the reaction CH2OH* → CHOH* + H* on Ni/Si-terminated NiSi(111) was studied in optB88-vdW//rev-vdW-DF2 (remark: the same calculation in rev-vdW-DF2 missed its lab check; the barrier may be too low, as DFT didn't follow the whole path), where its transition-state energy relative to the adsorbed reactant equals 1.29 eV.

Within RPBE//rev-vdW-DF2, cleavage of CHCHCHCC* into CHCHCH* and C2* on PtSi(011) terminated by Si (axis convention b < a < c) (remark: the surface itself rearranges) is found to have a transition-state energy relative to the adsorbed reactant of 2.22 eV.

Within optB88-vdW//rev-vdW-DF2, CH<sub>3</sub>NH<sub>2</sub>(ads) → CH<sub>3</sub>NH(ads) + H(ads) on the Cu(111) surface (remark: the same calculation in rev-vdW-DF2 missed its lab check) is found to have a transition-state energy relative to the adsorbed reactant of 1.65 eV and a TS energy vs. gas-phase reactant of 0.79 eV.

the surface reaction CH<sub>2</sub>OH_ads → CH<sub>2</sub>_ads + OH_ads over Ru(0001) was studied in optB88-vdW//rev-vdW-DF2 (remark: the same calculation in rev-vdW-DF2 missed its lab check), where its transition-state energy relative to the adsorbed reactant equals 0.53 eV.

Within r2SCAN+rVV10//rev-vdW-DF2, the dissociation of adsorbed CH<sub>3</sub>CH<sub>2</sub>CH into adsorbed CH<sub>3</sub>CH<sub>2</sub>C and H on Si/Ti-terminated C54 TiSi<sub>2</sub>(131) (a < b < c setting) (remark: the same calculation in rev-vdW-DF2 missed its lab check) is found to have a transition-state energy relative to the adsorbed reactant of 0.91 eV.

the reaction Al(CH3)F* → Al(CH3)* + F* on Rh(211) was studied in r2SCAN+rVV10//rev-vdW-DF2 (remark: the same calculation in rev-vdW-DF2 missed its lab check; the slab's lower magnetic state isn't used), where its transition-state energy relative to the adsorbed reactant equals 0.76 eV.

H loss from CH<sub>3</sub>CH* to give CH<sub>2</sub>CH* and H* on the Si-terminated (10-11) facet of hexagonal-phase MoSi<sub>2</sub> was studied in r2SCAN+rVV10//rev-vdW-DF2 (remark: the same calculation in rev-vdW-DF2 missed its lab check), where its transition-state energy relative to the adsorbed reactant equals 0.87 eV.

Within r2SCAN+rVV10//rev-vdW-DF2, the reaction HMe-amd* → Me-amd* + H* on Si-terminated CoSi2(111) (HMe-amd: N,N'-dimethylacetamidine, Me-amd: N,N'-dimethylacetamidinate) (remark: the same calculation in rev-vdW-DF2 missed its lab check) is found to have a transition-state energy relative to the adsorbed reactant of 0.74 eV and a TS energy vs. gas-phase reactant of -1.00 eV.

the surface reaction CCHCCHCO_ads → CHCCHC_ads + CO_ads over Ni(111) was studied in r2SCAN+rVV10//rev-vdW-DF2 (remark: the same calculation in rev-vdW-DF2 missed its lab check), where its transition-state energy relative to the adsorbed reactant equals 0.92 eV.

Within RPBE//rev-vdW-DF2, the reaction AlClI* → AlI* + Cl* on Al-terminated γ-TiAl(110) is found to have a transition-state energy relative to the adsorbed reactant of 0.33 eV.

MoOI(ads) → MoO(ads) + I(ads) on the Mo(110) surface was studied in RPBE//rev-vdW-DF2, where its transition-state energy relative to the adsorbed reactant equals 0.29 eV.

Ni(CH<sub>2</sub>CHCH<sub>2</sub>)<sub>2</sub> dissociation into Ni(CH<sub>2</sub>CHCH<sub>2</sub>) and CH<sub>2</sub>CHCH<sub>2</sub> on the Ni-terminated (100) surface of δ-Ni<sub>2</sub>Si (lattice axes b < a < c) was studied in r2SCAN+rVV10//rev-vdW-DF2 (remark: the same calculation in rev-vdW-DF2 missed its lab check), where its transition-state energy relative to the adsorbed reactant equals 0.17 eV and its TS energy vs. gas-phase reactant equals -3.03 eV.

Within optB88-vdW//rev-vdW-DF2, the reaction AlCpCl* → AlCl* + (Cp)* on Al-terminated Al3Ta(110) (remark: the same calculation in rev-vdW-DF2 missed its lab check) is found to have a transition-state energy relative to the adsorbed reactant of 0.71 eV.

Within r2SCAN+rVV10//rev-vdW-DF2, the reaction Ti(CH3CH(CH3)O)4(NH3)* → Ti(CH3CH(CH3)O)3(NH3)* + CH3CH(CH3)O* on N/Ti-terminated TiN(100) (remark: the same calculation in rev-vdW-DF2 missed its lab check) is found to have a transition-state energy relative to the adsorbed reactant of 1.22 eV.

Within rev-vdW-DF2, the reaction CH<sub>2</sub>OH* → CH<sub>2</sub>* + OH* on Si-terminated MnP-type RhSi(011) (axes b < a < c) (remark: this method missed its lab check) is found to have a transition-state energy relative to the adsorbed reactant of 0.40 eV.

Within r2SCAN+rVV10//rev-vdW-DF2, the reaction cyclo[C(CH)CCCHCH]* → CHC(C)CHCHC* on Si-terminated NiSi2(111) (remark: the same calculation in rev-vdW-DF2 missed its lab check; the saddle has no imaginary mode on a rigid slab) is found to have a transition-state energy relative to the adsorbed reactant of 1.91 eV.